Simulation summary

| compound | symmetry | theory | remark | result |
|---|---|---|---|---|
| Ca6SiGeO2 | Fm-3m | LDA | - | GH 57.86 GPa; isotropic Young's modulus in the Voigt–Reuss–Hill (VRH) scheme 136.8 GPa; maximum zone-centre phonon frequency ω_max of the modelled cell 411.2 cm⁻¹; ν_VRH 0.182; longitudinal sound speed in the polycrystalline material 6.841 km/s; S-wave velocity of the polycrystalline material 4.266 km/s |
| La4SnPbO10 | P2/m | HSE06 | - | GH 66.50 GPa; isotropic Young's modulus in the Voigt–Reuss–Hill (VRH) scheme 174.4 GPa; mixing enthalpy with respect to Pbam La2SnO5 and Pbam La2PbO5 1.683 meV/atom; ν_VRH 0.311; longitudinal sound speed in the polycrystalline material 5.558 km/s; S-wave velocity of the polycrystalline material 2.910 km/s |
| MgYAu2Zn2 | P-3m1, #164 | PET-MAD-S 1.6 (machine-learned potential) | - | GH 34.16 GPa; isotropic Young's modulus in the Voigt–Reuss–Hill (VRH) scheme 90.37 GPa; single-crystal elastic constant C11 161.4 GPa; single-crystal elastic constant C12 85.68 GPa; single-crystal elastic constant C13 49.18 GPa; single-crystal elastic constant C33 106.0 GPa |
| ordered MgS0.5Te0.5 | P3m1, #156 | PBEsol | - | GH 13.75 GPa; isotropic Young's modulus in the Voigt–Reuss–Hill (VRH) scheme 37.35 GPa; single-crystal elastic constant C11 64.92 GPa; single-crystal elastic constant C12 36.11 GPa; single-crystal elastic constant C13 31.74 GPa; single-crystal elastic constant C33 64.66 GPa |
| CuNi5Sb2 | I4/mmm, #139 | MACE-MPA-0 (machine-learned potential) | - | GH 57.97 GPa; isotropic Young's modulus in the Voigt–Reuss–Hill (VRH) scheme 153.9 GPa; maximum zone-centre phonon frequency ω_max of the modelled cell 223.5 cm⁻¹; mixing enthalpy with respect to Pm-3m Ni3Sb and Pm-3m Cu3Sb 6.970 meV/atom; ν_VRH 0.328; longitudinal sound speed in the polycrystalline material 4.889 km/s |
| LiCrSe2 | R-3m | PBEsol | - | GH 33.14 GPa; isotropic Young's modulus in the Voigt–Reuss–Hill (VRH) scheme 82.93 GPa; single-crystal elastic constant C11 123.4 GPa; single-crystal elastic constant C12 34.75 GPa; single-crystal elastic constant C13 30.97 GPa; single-crystal elastic constant C33 74.76 GPa |
| ordered HgSe0.75S0.25 | Cm, #8 | MACE-MPA-0 (machine-learned potential) | - | GH 12.40 GPa; isotropic Young's modulus in the Voigt–Reuss–Hill (VRH) scheme 33.80 GPa; maximum zone-centre phonon frequency ω_max of the modelled cell 214.8 cm⁻¹; mixing enthalpy with respect to P63mc HgSe and P63mc HgS 2.109 meV/atom; ν_VRH 0.363; longitudinal sound speed in the polycrystalline material 2.793 km/s |
| Ti3Ir2NiGaSi2 | Amm2, #38 | MACE-MPA-0 (machine-learned potential) | - | GH 68.58 GPa; isotropic Young's modulus in the Voigt–Reuss–Hill (VRH) scheme 180.1 GPa; maximum zone-centre phonon frequency ω_max of the modelled cell 297.0 cm⁻¹; mixing enthalpy with respect to P-62m Ti3Ir2NiGa3 and P-62m Ti3Ir2NiSi3 1.971 meV/atom; ν_VRH 0.313; longitudinal sound speed in the polycrystalline material 5.212 km/s |
| CuHg2GaS4 | I-4, #82 | BEEF-vdW | - | GH 21.10 GPa; isotropic Young's modulus in the Voigt–Reuss–Hill (VRH) scheme 56.16 GPa; single-crystal elastic constant C11 73.39 GPa; single-crystal elastic constant C12 47.43 GPa; single-crystal elastic constant C13 46.83 GPa |
| Ta2WCo9 | P-3m1, #164 | EAM (force field) | - | GH 61.50 GPa; isotropic Young's modulus in the Voigt–Reuss–Hill (VRH) scheme 168.5 GPa; single-crystal elastic constant C11 342.7 GPa; single-crystal elastic constant C12 168.8 GPa; single-crystal elastic constant C13 136.0 GPa; single-crystal elastic constant C33 370.4 GPa |
| Fe2Co5Ni2Pd3 | C2/m, #12 | EAM (force field) | - | GH 51.97 GPa; isotropic Young's modulus in the Voigt–Reuss–Hill (VRH) scheme 140.9 GPa; maximum zone-centre phonon frequency ω_max of the modelled cell 275.4 cm⁻¹; mixing enthalpy with respect to C2/m Fe2Co5Ni5 and C2/m Fe2Co5Pd5 13.12 meV/atom; ν_VRH 0.355; longitudinal sound speed in the polycrystalline material 4.936 km/s |
| MoWRh6Al4 | I4/mmm, #139 | PET-OMat-S (machine-learned potential) | - | GH 124.2 GPa; isotropic Young's modulus in the Voigt–Reuss–Hill (VRH) scheme 313.5 GPa; maximum zone-centre phonon frequency ω_max of the modelled cell 367.3 cm⁻¹; mixing enthalpy with respect to P4/mmm WRh3Al2 and P4/mmm MoRh3Al2 -1.717 meV/atom; ν_VRH 0.262; longitudinal sound speed in the polycrystalline material 6.207 km/s |
| Hf4ZrRh | P4/mmm | PET-OMat-S (machine-learned potential) | - | GH 44.16 GPa; isotropic Young's modulus in the Voigt–Reuss–Hill (VRH) scheme 116.5 GPa; single-crystal elastic constant C11 172.1 GPa; single-crystal elastic constant C12 74.72 GPa; single-crystal elastic constant C13 87.71 GPa; single-crystal elastic constant C33 129.5 GPa |
| ScGaAlP3 | C222 | PET-OMAD-S (machine-learned potential) | - | GH 19.99 GPa; isotropic Young's modulus in the Voigt–Reuss–Hill (VRH) scheme 55.11 GPa; maximum zone-centre phonon frequency ω_max of the modelled cell 395.2 cm⁻¹; mixing enthalpy with respect to C222 Ga2AlP3 and C222 Sc2AlP3 39.53 meV/atom; ν_VRH 0.378; longitudinal sound speed in the polycrystalline material 5.883 km/s |
| ZrSe2 (zirconium diselenide) | R-3m, #166 | PET-MAD-S 1.6+D3(BJ) (machine-learned potential) | - | GH 19.73 GPa; isotropic Young's modulus in the Voigt–Reuss–Hill (VRH) scheme 49.90 GPa; single-crystal elastic constant C11 117.4 GPa; single-crystal elastic constant C12 22.11 GPa; single-crystal elastic constant C13 9.99 GPa; single-crystal elastic constant C33 41.54 GPa |
| Co5Ga6 | Immm | MACE-MPA-0 (machine-learned potential) | - | GH 73.45 GPa; isotropic Young's modulus in the Voigt–Reuss–Hill (VRH) scheme 189.8 GPa; ν_VRH 0.292; longitudinal sound speed in the polycrystalline material 5.439 km/s; S-wave velocity of the polycrystalline material 2.948 km/s; Debye temperature from elastic constants 419.4 K |
| Sc4Ni6Sn3Ge | Pm, #6 | MACE-MPA-0 (machine-learned potential) | - | GH 51.17 GPa; isotropic Young's modulus in the Voigt–Reuss–Hill (VRH) scheme 133.9 GPa; maximum zone-centre phonon frequency ω_max of the modelled cell 259.4 cm⁻¹; mixing enthalpy with respect to R3m Sc2Ni3Sn2 and R3m Sc2Ni3Ge2 12.69 meV/atom; ν_VRH 0.308; longitudinal sound speed in the polycrystalline material 5.182 km/s |
| CdHg5S2Se4 | P1, #1 | Stillinger-Weber (force field) | - | GH 22.47 GPa; isotropic Young's modulus in the Voigt–Reuss–Hill (VRH) scheme 59.51 GPa; maximum zone-centre phonon frequency ω_max of the modelled cell 344.2 cm⁻¹; mixing enthalpy with respect to Cc Cd3SSe2 and Cc Hg3SSe2 0.928 meV/atom; ν_VRH 0.324; longitudinal sound speed in the polycrystalline material 3.357 km/s |
| GaSI | Pmn2_1, #31 | PET-OMat-S+D3(BJ) (machine-learned potential) | - | GH 12.28 GPa; isotropic Young's modulus in the Voigt–Reuss–Hill (VRH) scheme 29.73 GPa; ν_VRH 0.211 |
| MgNi3 | P-4m2, #115 | PET-OMat-S (machine-learned potential) | - | GH 65.50 GPa; isotropic Young's modulus in the Voigt–Reuss–Hill (VRH) scheme 169.4 GPa; single-crystal elastic constant C11 232.2 GPa; single-crystal elastic constant C12 76.44 GPa; single-crystal elastic constant C13 102.1 GPa; single-crystal elastic constant C33 202.6 GPa |
| Ti12Zn2AlGa | Fm-3, #202 | SevenNet-0 (machine-learned potential) | - | GH 18.15 GPa; isotropic Young's modulus in the Voigt–Reuss–Hill (VRH) scheme 51.50 GPa; maximum zone-centre phonon frequency ω_max of the modelled cell 245.3 cm⁻¹; mixing enthalpy with respect to Pm-3 Ti6ZnGa and Pm-3 Ti6ZnAl -0.143 meV/atom; ν_VRH 0.419; longitudinal sound speed in the polycrystalline material 5.043 km/s |
| BaZnAlSi2 | I-4m2, #119 | MACE-MPA-0 (machine-learned potential) | doubtful: it relaxed to a cell whose proportions differ from the given one's by over 8% | GH 27.94 GPa; isotropic Young's modulus in the Voigt–Reuss–Hill (VRH) scheme 70.50 GPa; single-crystal elastic constant C11 90.01 GPa; single-crystal elastic constant C12 27.67 GPa; single-crystal elastic constant C13 40.35 GPa; single-crystal elastic constant C33 54.52 GPa |
| ZnGePAs | Cc, #9 | MACE-MPA-0 (machine-learned potential) | - | GH 31.34 GPa; isotropic Young's modulus in the Voigt–Reuss–Hill (VRH) scheme 81.88 GPa; ν_VRH 0.306; longitudinal sound speed in the polycrystalline material 4.926 km/s; S-wave velocity of the polycrystalline material 2.603 km/s; Debye temperature from elastic constants 309.7 K |
| Al5GaS6 | Cm | PET-OMAD-S+D3(BJ) (machine-learned potential) | - | GH 16.96 GPa; isotropic Young's modulus in the Voigt–Reuss–Hill (VRH) scheme 43.51 GPa; maximum zone-centre phonon frequency ω_max of the modelled cell 490.4 cm⁻¹; mixing enthalpy with respect to C2/m GaS and C2/m AlS 1.363 meV/atom; ν_VRH 0.283 |
| Ba3CaTe3Se | Amm2 | PET-MAD-S 1.6 (machine-learned potential) | - | GH 20.18 GPa; isotropic Young's modulus in the Voigt–Reuss–Hill (VRH) scheme 50.64 GPa; maximum zone-centre phonon frequency ω_max of the modelled cell 167.5 cm⁻¹; mixing enthalpy with respect to Cmmm Ba3CaSe4 and Cmmm Ba3CaTe4 20.41 meV/atom; ν_VRH 0.255; longitudinal sound speed in the polycrystalline material 3.555 km/s |
| YSc4N5 | I4/m | PBEsol | - | GH 152.1 GPa; isotropic Young's modulus in the Voigt–Reuss–Hill (VRH) scheme 364.1 GPa; single-crystal elastic constant C11 404.9 GPa; single-crystal elastic constant C12 99.56 GPa; single-crystal elastic constant C13 99.15 GPa; single-crystal elastic constant C33 395.6 GPa |
| NaCu3ZrTe2S2 | Cmm2, #35 | SevenNet-l3i5 (machine-learned potential) | - | GH 15.74 GPa; isotropic Young's modulus in the Voigt–Reuss–Hill (VRH) scheme 41.57 GPa; maximum zone-centre phonon frequency ω_max of the modelled cell 394.8 cm⁻¹; ν_VRH 0.321; longitudinal sound speed in the polycrystalline material 3.525 km/s; S-wave velocity of the polycrystalline material 1.810 km/s |
| CsRbLi2Mo2O8 | P3, #143 | PBEsol | - | GH 10.21 GPa; isotropic Young's modulus in the Voigt–Reuss–Hill (VRH) scheme 26.84 GPa; maximum zone-centre phonon frequency ω_max of the modelled cell 921.1 cm⁻¹; mixing enthalpy with respect to P63 RbLiMoO4 and P63 CsLiMoO4 0.964 meV/atom; ν_VRH 0.314; longitudinal sound speed in the polycrystalline material 3.264 km/s |
| Fe5SbAs3 | Imm2, #44 | PET-OMat-S (machine-learned potential) | - | GH 54.44 GPa; isotropic Young's modulus in the Voigt–Reuss–Hill (VRH) scheme 136.7 GPa; maximum zone-centre phonon frequency ω_max of the modelled cell 285.4 cm⁻¹; mixing enthalpy with respect to Imm2 Fe5Sb4 and Imm2 Fe5As4 40.44 meV/atom; ν_VRH 0.256; longitudinal sound speed in the polycrystalline material 4.574 km/s |
| MnFeAlB2 | C2/m | SevenNet-l3i5 (machine-learned potential) | - | GH 98.26 GPa; isotropic Young's modulus in the Voigt–Reuss–Hill (VRH) scheme 253.9 GPa; maximum zone-centre phonon frequency ω_max of the modelled cell 784.4 cm⁻¹; mixing enthalpy with respect to Cmmm Mn2AlB2 and Cmmm Fe2AlB2 6.803 meV/atom; ν_VRH 0.292; longitudinal sound speed in the polycrystalline material 7.597 km/s |
| Au4Cu4In | I4/m | PET-OMat-S (machine-learned potential) | doubtful: it relaxed to a cell whose proportions differ from the given one's by over 8% | GH 17.80 GPa; isotropic Young's modulus in the Voigt–Reuss–Hill (VRH) scheme 50.76 GPa; single-crystal elastic constant C11 163.1 GPa; single-crystal elastic constant C12 85.06 GPa; single-crystal elastic constant C13 108.5 GPa; single-crystal elastic constant C33 114.8 GPa |
| La6AgGa | I4/mmm | PET-OMat-S (machine-learned potential) | - | GH 17.27 GPa; isotropic Young's modulus in the Voigt–Reuss–Hill (VRH) scheme 43.69 GPa; single-crystal elastic constant C11 55.75 GPa; single-crystal elastic constant C12 18.30 GPa; single-crystal elastic constant C13 25.19 GPa; single-crystal elastic constant C33 34.73 GPa |